First-principles data

When the etch step Cl(g) → Cl (on the site's own Si), with the surface's Ge-Si parted (the first reaction of Cl• near the Si-Si back bond of (*Ge)(*Si)SiCl2; once the site has reacted with 1 Cl2; Ge in place of one of the site's Si neighbours) on Si(100)-(2×1), with one Cl on each dimer atom (1.18 nm² cell) is calculated with HSE06-D3(BJ)//r2SCAN+rVV10 with a ωB97M-V cluster correction (remark: r2SCAN+rVV10 missed its lab check on barriers; another bond may react more easily; includes the strain of a crowded layer; its electronic state is in doubt; semilocal DFT tends to lower or remove radicals' barriers), the forward barrier from the adsorbed state is 0.07 eV and the reverse barrier is 2.62 eV.

We ran r2SCAN+rVV10 on the reaction Ti(NMe2)4 → Ti(NMe2)3* + NMe2* (dissociative adsorption) on clean rhenium (0001) surface (1.05 nm² supercell) (remark: this method missed its lab check on barriers) and found that its E_a (relative to the adsorbed state) is 0.81 eV, its transition-state energy relative to the separated reactants is -2.89 eV, its reverse barrier is 0.25 eV and its overall barrier height, largest energy difference between any state and a later, higher one is 0.81 eV.

When the reaction Si-H + HCl → Si-Cl + H2 of one molecule with one Si-H bond in amorphous Si:H at 10 at.% H concentration (cell composition H12Si108) (one typical site, bond length 1.5 Å, first shell of attacked Si: H 1.50 Å, Si 2.38 Å, Si 2.39 Å, Si 2.41 Å, first shell of leaving H: 1 Si) is calculated with rev-vdW-DF2 on r2SCAN+rVV10 geometries (remark: barely checked against measurements; a learned potential made the glass; probably about 0.2 eV too low, to judge by coupled cluster on molecules), the barrier to reaction from the molecule's energetically most favourable state beside the bond is 0.25 eV.

We ran r2SCAN+rVV10 on the etch step (*O)SiF2(CH3) + HF(g) + H2O(g) → *OH + H2O(g) + SiF3(CH3)(g) (HF breaking the last Si-O back bond, with H2O as the proton's relay) on α-cristobalite SiO2(101) slab terminated by 4.9 single Si–OH groups per nm² of surface (cell area 1.63 nm²) (remark: this method missed its lab check on barriers) and found that its forward barrier from the adsorbed state is 0.87 eV, its transition-state energy relative to the separated reactants is -0.58 eV, its reverse barrier height measured from the adsorbed product state is 0.57 eV and its largest forward energy span between any two states of the reaction profile, including desorption is 1.40 eV.

We ran r2SCAN+rVV10 on the reaction Ta(NMe2)5 → Ta(NMe2)4* + NMe2* (dissociative adsorption) on clean copper (111) surface (0.88 nm² supercell) (remark: this method missed its lab check on barriers; crowded by its periodic images) and found that its E_a (relative to the adsorbed state) is 1.22 eV, its transition-state energy relative to the separated reactants is -0.10 eV, its reverse barrier is 0.71 eV and its overall barrier height, largest energy difference between any state and a later, higher one is 1.22 eV.

We ran rev-vdW-DF2//r2SCAN+rVV10 on the reaction AsH3(g) + Cl* → AsH2* + HCl(g) (exchange with a surface group; the molecule's H atom bonds to the surface group's Cl atom, and the rest of the molecule stays on the surface) at a surface Al atom on AlSb (110) surface, otherwise clean (H on an adjacent Sb, 1.61 nm² surface cell) (remark: not checked against measurements; a lower path may exist; no saddle was found; the barrier may be largely the molecule's release from another site) and found that its E_a (relative to the adsorbed state) is 1.96 eV.

When the reaction In-O + H2 → In-H + H-O of one molecule with one In-O bond in a-InGaZnO4 (at the bond with the lowest TS energy found) is calculated with PBE0-D3(BJ) on r2SCAN+rVV10 geometries (remark: barely checked against measurements; a learned potential made the glass; probably about 0.2 eV too low, to judge by coupled cluster on molecules; the search is unsure in glasses with a metal; reducing the cations instead may be far more favourable), the barrier to reaction from the molecule's energetically most favourable state beside the bond is 0.24 eV.

When the etch step Br2(g) → Br (held as an anion, near the surface but with no covalent bond to it) + Br (on the site's own Ge and its neighbour Ge), with the surface's Ge-Ge parted (the first reaction of Br2 near the Ge-Ge back bond of (*Ge)(*GeH)2GeBr) on mono-H-terminated Ge(110), one H per top-layer Ge (1.36 nm² supercell) is calculated with r2SCAN+rVV10 (remark: this method missed its lab check on barriers; a lower path may exist; another bond may react more easily), the activation energy E_a, referenced to the adsorbed state is 0.77 eV, the transition-state energy relative to the separated reactants is 0.38 eV, the reverse barrier is 0.21 eV and the maximum energy climb along the reaction path, from any state to a later one is 0.77 eV.

When the reaction Bi(CH3)3(g) → Bi(CH3)2* + CH3* (dissociative adsorption) at the two atoms of one dimer (bare As and bare As) on clean GaAs(001)-c(4×4)β (the dimer is the middle one of its block, 1.28 nm² cell) is calculated with RPBE//r2SCAN+rVV10 (remark: r2SCAN+rVV10 missed its lab check on barriers), the E_a (relative to the adsorbed state) is 2.11 eV, the transition-state energy relative to the separated reactants is 2.28 eV, the reverse barrier is 2.09 eV and the overall barrier height, largest energy difference between any state and a later, higher one is 2.28 eV.

We ran rev-vdW-DF2//r2SCAN+rVV10 on the etch step F(g) → F (on the site's own C), with the surface's C-C parted (the first reaction of F• near the C-C back bond of (*C)2(*CF)CF) on diamond(100)(2×1) with each dimer atom capped by one F (1.01 nm² supercell) (remark: r2SCAN+rVV10 missed its lab check on barriers; another bond may react more easily; semilocal DFT tends to lower or remove radicals' barriers) and found that its activation energy E_a, referenced to the adsorbed state is 2.16 eV, its transition-state energy relative to the separated reactants is 2.00 eV and its reverse barrier is 0.83 eV.

We ran HSE06-D3(BJ)//r2SCAN+rVV10 on the ligand transfer F* + BBr3 → Br* + BFBr2, which hands Br to a top Al atom (originally bonded to 6 F) on α-AlF3(01-12), six-coordinated site (1.92 nm² supercell) (remark: r2SCAN+rVV10 missed its lab check on barriers) and found that its activation energy E_a, referenced to the adsorbed state is 0.61 eV, its transition-state energy relative to the separated reactants is -0.48 eV and its E_a,rev (from the adsorbed products) is 0.88 eV.

When the reaction O-H* + AlMe2(OiPr) → O-AlMe(OiPr)* + CH4 (first ligand exchange) on chlorinated α-Al2O3(0001), with 5.1 terminal Cl and 5.1 bridging OH per nm² (1.37 nm² cell) is calculated with rev-vdW-DF2//r2SCAN+rVV10 (remark: r2SCAN+rVV10 missed its lab check on barriers), the E_a (relative to the adsorbed state) is 1.22 eV, the transition-state energy relative to the separated reactants is 0.08 eV, the activation energy of the reverse reaction starting from the adsorbed products is 2.23 eV and the maximum uphill energy along the full pathway through desorption, from any state to any later one is 1.22 eV.

We ran rev-vdW-DF2//r2SCAN+rVV10 on the reaction O-H* + O-Zr(NMe2)3* → (O)2Zr(NMe2)2* + HNMe2 (later ligand exchange; following O-H* + Zr(NMe2)4 → O-Zr(NMe2)3* + HNMe2; the grafted Zr is bonded to two O of the surface) on hydroxylated monoclinic HfO2(-111) surface with terminal and bridging OH densities of 2.3 and 2.3 nm⁻², respectively (1.31 nm² supercell) (remark: r2SCAN+rVV10 missed its lab check on barriers) and found that its activation barrier is 1.17 eV.

When the etch step *Ga + *NH2 + HBr(g) → *Ga-Br + NH3(g) (HBr turning NH2 into NH3) on GaN(0001), with NH2 on three in four of the top Ga atoms and NH3 on the rest (1.05 nm² cell) is calculated with ωB97M-V//r2SCAN+rVV10 (remark: not checked against measurements; a higher saddle may lie on the way; the polar slab has an unscreened field; the saddle covers only a later part of the step; the saddle may be that of another motion), the E_TS − E_IS is 1.18 eV and the transition-state energy relative to the separated reactants is 0.22 eV.

When the ligand transfer F* + GeCl4 → Cl* + GeFCl3, which hands Cl to a top Mg atom (originally bonded to 5 F) on (110) surface of MgF2 (1.58 nm² supercell) is calculated with r2SCAN+rVV10 (remark: this method missed its lab check on barriers; the products lie above the transition state; the saddle covers only part of the step), the activation energy E_a, referenced to the adsorbed state is 0.48 eV and the transition-state energy relative to the separated reactants is -0.28 eV.

We ran HSE06-D3(BJ)//r2SCAN+rVV10 on the ligand transfer O* + Hacnac → O-H* + acnac* (acnac = 4-iminopent-2-en-2-olate), which hands acnac to a top Mg atom (originally bonded to 5 O) on unpassivated MgO(100) surface (1.41 nm² supercell) (remark: not checked against measurements; the ligand ends on another atom) and found that its activation energy E_a, referenced to the adsorbed state is 0.35 eV, its transition-state energy relative to the separated reactants is -0.94 eV, its reverse barrier is 0.13 eV and its maximum energy climb along the reaction path, from any state to a later one is 0.35 eV.